Simulation summary

(31-1) Cd2 In1 Li1 Se4 surface (space group Cm) by r2SCAN meta-GGA => specific surface energy 0.4 J/m^2
Cu1 Er1 Sb2 (space group P4/nmm) by r²SCAN+rVV10 (remark: 4f moments left out) => net magnetic moment μ 0.0 Bohr magnetons per atom
(10-14) Cr1 N2 Ti1 surface (space group R-3m) by r2SCAN meta-GGA (remark: on (10−14), next to Cr) => activation barrier E_a for H₂(ads) dissociation calculated with the r2SCAN functional 1.26 eV, dissociative adsorption barrier of gas-phase H₂ (r2SCAN) 1.125 eV, r2SCAN dissociative adsorption energy of H₂ (adjacent fragments) 0.16 eV, r2SCAN transition-state energy for H₂ dissociation 1.12 eV
(100) Ge5 Ti3 V3 surface (space group C2/m) by RPBE (remark: on (100), with the saddle 0.45 eV below the gas) => RPBE activation energy for H₂O dissociation from the gas phase 0.00 eV
beta-Ca₂SiO₄ by HSE06 hybrid DFT => calculated E_g (direct) 6.64 eV
(001) Hf4 Mg1 N5 surface (space group I4/m) by r2SCAN meta-GGA (remark: on (001), with the saddle 0.53 eV below the gas) => dissociative adsorption barrier of gas-phase H₂O (r2SCAN) 0.00 eV
Y2GeS (space group R-3m), neutral S vacancy by r2SCAN meta-GGA => change in total supercell magnetisation on introducing a vacancy 0.00 μ_B
(01-15) Al15 Ca4 surface (space group R-3m) by r2SCAN meta-GGA => specific surface energy 0.7 J/m^2
(001) Ge1 S4 Si1 surface (space group I-4) by r2SCAN meta-GGA => specific surface energy 0.6 J/m^2
As3 Ga4 P1 (space group P-43m) by r²SCANh => V/N 22 Å^3/atom
(310) Al3 Co7 surface (space group C2/m) by r2SCAN meta-GGA => E_vac − E_F 4.7 eV
F3 Y1 (space group Immm) by r2SCAN meta-GGA => calculated bandgap 7.9 eV